Simulation summary

HSE06 hybrid DFT predicts that Ag2GaAlS4 (space group I-4) has a volume of 21.6 Å³/atom. r2SCAN meta-GGA predicts that Cu2VO5 (space group P-1) has a volume of 11.0 Å³/atom. r2SCAN+rVV10 gives Co2Zn3 (space group I4/mmm) a volume of 12.3 Å³/atom. r2SCAN+U predicts that Cl6NiV2 (space group C2/m) has a volume of 22.3 Å³/atom.